DFT results

Calculations on BaCl2 (space group Pnma) (-0.75% biaxial strain in the (100) plane) with DFT-PBEsol yield a lowest zone-centre optic mode frequency (negative when imaginary) of 34.36 cm-1, an average electronic part of the relative permittivity of 3.410 and a directionally averaged long-wavelength refractive index of 1.847. As measured, unstrained BaCl2 (α, Pnma) has a refractive index of 1.736.

With PBE+D3(BJ), we obtain for Cu2AsCl (space group #187) (external pressure of 2 GPa) a lattice parameter a of 4.050 angstrom, a lattice parameter c of 15.78 angstrom, a crystal density of 5.278 g/cm3, an average nearest-neighbor distance ⟨dNN⟩ of 2.297 angstrom, a minimum first-shell coordination distance d_min of Cu of 2.338 angstrom and a maximum first-shell bond length around copper of 2.559 angstrom.